DFT results

optB88-vdW//rev-vdW-DF2 run on Ni(EtCp)2 adsorbed on Al/Ni-terminated NiAl(110) precovered with 2.4 (EtCp) per nm², simulation cell of 1.64 nm² in the surface plane (remark: the same calculation in rev-vdW-DF2 missed its lab check on clean surfaces; the search may have missed a lower arrangement of the layer) finished: adsorption energy, with more negative values meaning stronger binding = -1.21 eV, adsorption energy relative to that on the clean surface (positive = destabilized) = -0.07 eV